DFT results

Q: What does rev-vdW-DF2 give for the reaction Mo(PhEt)2* → Mo(cyclo[C(CHCH3)CHCHCHCHCH])(PhEt)* + H* on Mo(110) precovered with 4.6 H per nm² (1.75 nm² cell, PhEt: ethylbenzene) (remark: this method missed its lab check on clean surfaces' barriers; any barrier to entering the layer is left out)?
A: The energy of the transition state relative to the gas-phase reactant is -1.72 eV.

Q: What does scalar-relativistic LDA give for a neutral In atom interacting with a neutral Hf atom in vacuum (lowest electronic state found, spin-unrestricted) (remark: unlike r2SCAN's)?
A: The net number of unpaired spins (1.6 Å apart) is 1.

Task: estimate the CCSD(T)//ωB97X-D3(BJ) result for Cl-atom loss on electron ionization of gaseous BCl₂(PH₃) (products: BCl(PH₃)⁺ + Cl + 2 e⁻) (remark: not checked against measurements).
Answer: thermochemical threshold energy at 0 K 11.22 eV

Task: estimate the r2SCAN+rVV10 result for the band of the symmetric N-H stretch of weakly hydrogen-bonded NH2 bonded to Si (2 modes per cell) at the reacting site after the step N-H* + Si(nPr)Cl3 → N-Si(nPr)Cl2* + HCl on β-Si₃N₄(0001) surface terminated with 6.0 NH₂ and 6.0 NH per nm² (1.5 nm² cell) (remark: such values missed their lab check in r2SCAN+rVV10; the product may have lower forms).
Answer: harmonic wavenumber (intensity-weighted mean) 3503 cm-1 and harmonic wavenumber with D in place of H 2532 cm-1

Task: estimate the r2SCAN + a Boltzmann size-effect model result for AuCd-type MoIr ((100) top surface, current along [010], single crystal with fully diffuse surfaces) (remark: not checked against measurements; its bulk resistivity comes from a calculation that missed its lab check; the phonons aren't converged).
Answer: thin-film resistivity at 295 K (5 nm thick) 16.4 μΩ cm, thin-film resistivity at 295 K (10 nm thick) 14.0 μΩ cm and thin-film resistivity at 295 K (20 nm thick) 12.7 μΩ cm

Q: What does r2SCAN+rVV10 give for a t-ZrO₂ (100) slab in vacuum (P42/nmc, 8 cation layers) (indexed on a 3.6 × 3.6 × 5.2 Å cell, with 3 H2O taken up on each face per 37 Å² cell) (remark: not checked against measurements)?
A: The change from the bulk in the spacing between cation layers 1 and 2 (counted from the surface, mean of both faces) is -15.6 %, the change from the bulk in the spacing between cation layers 2 and 3 (counted from the surface, mean of both faces) is 11.3 %, the change from the bulk in the spacing between cation layers 3 and 4 (counted from the surface, mean of both faces) is -6.3 % and the change from the bulk in the spacing between cation layers 4 and 5 (counted from the surface, mean of both faces) is 5.6 %.

Task: estimate the r2SCAN ΔSCF on r2SCAN+rVV10 geometries result for a surface Al atom (bonded to 5 O; 1.3 Å below the adsorbate-free surface's top heavy atom) beside intact adsorbed SnBr4 on hydroxylated α-Al2O3(0001), with 15.3 bridging OH per nm² (coverage 0.73 per nm²) (remark: its lab check passed, but had no case like this; a bond of the surface opens).
Answer: core-level Al 2p3/2 binding-energy shift (relative to the substrate's own line) 0.49 eV, initial-state part of the Al 2p3/2 shift (relative to the substrate's own line) 0.36 eV and final-state (screening) part of the Al 2p3/2 shift (relative to the substrate's own line) 0.13 eV

Q: What does transition-state theory with Eckart tunneling on r2SCAN-D4//ωB97X-D3(BJ) give for the bimolecular gas-phase insertion step SiF₂ + Zn(CH₃)₂ → Zn(SiF₂CH₃)(CH₃) (remark: the same calculation in ωB97M-V missed its lab check on rates; may be far slower at low pressure)?
A: The log10 of the rate constant in cm³ molecule⁻¹ s⁻¹ (100 °C, high-pressure limit) is -11.3, the log10 of the rate constant in cm³ molecule⁻¹ s⁻¹ (200 °C, high-pressure limit) is -11.8, the log10 of the rate constant in cm³ molecule⁻¹ s⁻¹ (300 °C, high-pressure limit) is -12.2 and the log10 of the rate constant in cm³ molecule⁻¹ s⁻¹ (400 °C, high-pressure limit) is -12.4.

Task: estimate the PBE0-D3(BJ)//ωB97X-D3(BJ) result for the gas-phase dissociation GaBr3(thf) → GaBr2(thf) + Br (thf: tetrahydrofuran) (remark: not checked against measurements).
Answer: bond dissociation energy at 0 K 3.78 eV

Q: What does PBE0-D3(BJ)//ωB97X-D3(BJ) give for the gas-phase ion-pair formation e⁻ + InH2(iPr) → InH(iPr)⁺ + H⁻ + e⁻ (remark: not checked against measurements)?
A: The thermochemical threshold energy at 0 K is 8.29 eV.

Q: What does DFT-r2SCAN give for Al substituted at the Nb position in non-crystalline Ni₆₀Nb₄₀ (mean over sites) (remark: a learned potential made the glass)?
A: The Bader charge of Al is 1.06 e, the Bader volume of Al is 10.4 Å³, the magnetic moment of Al is 0.0 μB and the distance from Al to its nearest atom is 2.53 Å.

Task: estimate the ωB97M-V//ωB97X-D3(BJ) result for the HfCl₃⁺ + NSi₂H₆ dissociation channel of isolated HfCl₃(NSi₂H₆)⁺ (remark: not checked against measurements).
Answer: dissociation energy at 0 K 3.27 eV

Task: estimate the r2SCAN-D4//ωB97X-D3(BJ) result for the gas-phase dissociative ionization e⁻ + SbPhCl2 → SbPhCl⁺ + Cl + 2 e⁻ (remark: not checked against measurements).
Answer: thermochemical threshold energy at 0 K 10.74 eV

Q: What does r2SCAN+rVV10 give for a Cl atom (in Cl4W; bonded to W, and to Ru of the surface; one of 3 alike) of the adsorbed product of the step WCl5 → WCl4* + Cl* on adsorbate-free Ru(0001) (coverage 0.99 per nm²) (remark: the product may have lower forms)?
A: The bond length Cl-W is 2.40 Å, the bond length Cl-Ru (to the surface) is 2.43 Å and the height above the adsorbate-free surface's top heavy atom is 2.5 Å.

Task: estimate the r2SCAN-D4//ωB97X-D3(BJ) result for Cl-atom loss on electron ionization of gaseous IrCl(CO)₂ (products: Ir(CO)₂⁺ + Cl + 2 e⁻) (remark: not checked against measurements; a ground state's spin is unsure).
Answer: thermochemical threshold energy at 0 K 12.69 eV

Q: What does HSE06 + transition-state theory with a kT/h prefactor give for a regular Si-Si bond near the interface of SiO2 on Si0.75Ge0.25(001) strained to Si (1.6 Å into the Si0.75Ge0.25 from interface 1, total charge +1, reaction: Si-H-Si → Si-Si + H on a nearby anion) (remark: one path at one site in one model; the products have a lower arrangement; not checked against measurements)?
A: The log10 of the zero-point-corrected reverse rate per second (at 125 °C) is 3.9 and the log10 of the zero-point-corrected reverse rate per second (at 400 °C) is 7.8.